PBEsol ΔSCF on r²SCAN+rVV10 geometries run on bare GaN (10-10) substrate, Al atom (in CH3Al; bonded to C, and to 2 N and Ga of the surface) of reacted AlMe3 (split into CH3Al (on Ga and N) and 2 × CH3 (on Ga)), surface concentration Γ = 1.01 nm⁻² (remark: its lab check passed, but had no case like this; its calibration, in a metal, may not carry over; other products may be lower) finished: Al 2p3/2 BE (vs. E_vac of the adsorbate-free surface, one-point calibration to experiment) = 79.12 eV
DFT (r2SCAN) run on HfN (Fm-3m, #225), one Br atom captured by the N monovacancy, Br with 6 Hf and 12 N neighbors, including N vacancy formation, chemical potentials from gaseous Br2 for Br and the pure element for N (remark: not checked against measurements) finished: solution energy E_sol excluding zero-point energy = 7.69 eV, heat of solution with zero-point correction = 7.72 eV
optB86b-vdW on r²SCAN geometries run on Ag (Fm-3m, #225), vacancy-mediated migration of W, Ag-site substitutional–vacancy pair, vacancy also on the Ag site (remark: not checked against measurements) finished: barrier to long-range 3D migration = 1.28 eV, energy of the highest solute–vacancy exchange transition state above the lowest-energy solute–vacancy pair = 1.28 eV, vacancy–solute binding energy, positive for attraction = 0.01 eV
LDA on r²SCAN+rVV10 geometries run on slab model of the monoclinic ZrO2 (001) surface (P21/c, free-standing, 6 cation layers), 2×1 cell, bare, 1 Zn_Zr + 1 V_O per 54 Å² cell, dopants in the second cation layer (remark: the same calculation in r2SCAN+rVV10 missed its lab check; the doped film is only metastable with the dopants in the middle) finished: zinc segregation energy relative to the mid-slab position, negative values favorable = -0.548 eV per Zn
G0W0@ωB97X-D3(BJ)//ωB97X-D3(BJ) run on gaseous InMe(nBu), name: butyl(methyl)indium (remark: not checked against measurements) finished: vertical ionization energy from occupied level 19 (counted from the HOMO, degenerate levels as one) = 23.8 eV, vertical ionization energy from occupied level 20 (counted from the HOMO, degenerate levels as one) = 25.2 eV
r²SCAN+rVV10 run on pyridine adsorbed on β-Si3N4(10-10) with 4.5 NH2 and 4.5 NH per nm², coverage 0.76 per nm², intact (remark: not checked against measurements) finished: adsorption energy, defined as E(adsorbate/surface) − E(surface) − E(free adsorbate) = -0.59 eV
BEEF-vdW on rev-vdW-DF2 geometries run on (110) face of bare tungsten, ordered monolayer of the carboxylic acid C9H18O2 (R-COOH → RCOO* + ½ H2, R = octyl) (remark: not checked against measurements; a small difference, which magnifies errors; at one density or more, a carboxylate has bent over, and binds through its carbon too) finished: reaction energy ΔE_r per molecule inserted into the monolayer (from 4.04 to 4.72 molecules/nm², negative if downhill) = -1.3 eV
hybrid DFT (HSE06) run on sinoite (Si2N2O), B-on-Si substitution next to a B-on-Si substitution, q = -1, S = 1/2, approximately C1 symmetry finished: net unpaired spin on all boron atoms combined = -0.02 electrons, net unpaired spin on all nitrogen atoms combined = 0.94 electrons, net unpaired spin on all oxygen atoms combined = 0.07 electrons, net unpaired spin on all silicon atoms combined = 0.01 electrons
hybrid DFT (HSE06) run on HfZrO4 (Pc, #7), Mn-on-Hf substitution, polar orthorhombic phase, Hf and Zr in alternate (001) planes, charge -2, spin 5/2, about C1 symmetry, nucleus: Mn with 6 O at 2.09 to 2.34 Å, part of the defect and with the most spin (remark: transition-metal guests' couplings missed their lab check; the orbital term is left out, and may be large) finished: A_iso(⁵⁵Mn) = -162 MHz, dipolar part T of the ⁵⁵Mn hyperfine interaction (A∥ = a_iso + 2T) = 0.94 MHz
DFT (r2SCAN) run on a-GaZnO (Ga:Zn = 2:1), O atom (bonded to 2 Ga and 1 Zn at 1.81 to 2.06 Å), melt-quench model no. 8, without defects (remark: such values missed their lab check; a learned potential made the glass) finished: ¹⁷O QCC (C_Q) = 4.93 MHz, quadrupolar asymmetry parameter η_Q = 0.78
DFT (r2SCAN) run on a-GaZnO (Ga:Zn = 5:1), Zn atom (bonded to 4 O; 3.19 Å from the defect) at an O vacancy (charge +2; the missing O was bonded to 3 Ga; nearest metals Ga at 2.0 Å, Ga at 2.1 Å, Ga at 2.7 Å, Ga at 2.7 Å and Zn at 3.2 Å) (remark: such values missed their lab check; a learned potential made the glass) finished: ⁶⁷Zn NQCC (C_Q) = -27.0 MHz, quadrupolar asymmetry parameter η_Q = 0.65
r²SCAN+rVV10 run on unsupported (0001) film of hexagonal (P-3m1) La2O3, 4 cation layers thick, indexed using lattice parameters 3.9, 3.9 and 6.1 Å, 2×2 simulation cell, 5 HF per 53 Å² added to each of the two surfaces (remark: not checked against measurements; the film left that phase as it relaxed, and what it became depends on the search; the phase may yet survive in DFT) finished: Δd_1,2/d_bulk (cation layers counted from the surface, average of both surfaces) = 22.4 %, Δd_2,3/d_bulk (cation layers counted from the surface, average of both surfaces) = 1.3 %